| Crystal | Symmetry | Case | Functional | Result |
|---|---|---|---|---|
| AuCsS | Cmcm | no spin | r²SCAN | calculated lowest direct bandgap 2.37 eV |
| CuB2AsS2 | I-4m2 | - | HSE06 | calculated lowest direct bandgap 1.05 eV |
| NaKSeF6 | P2_1/m | - | HSE06 | calculated lowest direct bandgap 5.91 eV |
| NbGaBa2O6 | P-3m1 | - | r2SCANh | calculated lowest direct bandgap 4.42 eV; density 6.58 g cm⁻³; energy above the convex hull of competing phases 15 meV per atom |
| ZnNaP | P4/nmm | - | HSE06 | calculated lowest direct bandgap 1.75 eV |
| (C4H6O4)(Br2) | P-1 | - | r2SCAN+D4 | calculated lowest direct bandgap 2.85 eV |
| HgRb2Br4 | P2_1 | - | r2SCAN+rVV10 | calculated lowest direct bandgap 2.76 eV |
| UGaSr2O6 | P2_1/c | - | r²SCAN | calculated lowest direct bandgap 1.93 eV |